uncharged 180° domain wall in an SnS-type monolayer of GeSe, started between two rows, two walls per 10 cells; DFT (LDA) (remark: not checked against measurements; the walls overlap; the wall may be at a saddle, and functionals differ widely); DW energy E_DW (negative if the striped state is preferred): 29.51 meV/Å; peak polar displacement between the walls normalised to that of the uniformly polarised layer: 0.79
uncharged 180° domain wall in an NbOI2-type monolayer of NbOCl2, started between two pairs of chains, two walls per 4 cells; DFT-PBEsol (remark: not checked against measurements; the wall may be at a saddle, and functionals differ widely); DW energy E_DW (negative if the striped state is preferred): 0.33 meV/Å; wall width (from the steepest gradient between rows): 3.8 Å; peak polar displacement between the walls normalised to that of the uniformly polarised layer: 1
an uncharged 180° domain wall in an SnS-type monolayer of GeS, started between two rows, two walls per 6 cells; DFT (LDA) (remark: not checked against measurements; the wall may be at a saddle, and functionals differ widely); DW energy E_DW (negative if the striped state is preferred): 54.09 meV/Å; peak polar displacement between the walls normalised to that of the uniformly polarised layer: 0.79
uncharged 180° domain wall in an NbOI2-type monolayer of NbOI2, at +2% strain along the metal-oxygen chain axis with the other axis held, started within a pair of chains, two walls per 4 cells; r2SCAN+rVV10 (remark: not checked against measurements; the wall may be at a saddle, and functionals differ widely); DW energy E_DW (negative if the striped state is preferred): 1.45 meV/Å; wall width (from the steepest gradient between rows): 3.2 Å; peak polar displacement between the walls normalised to that of the uniformly polarised layer: 1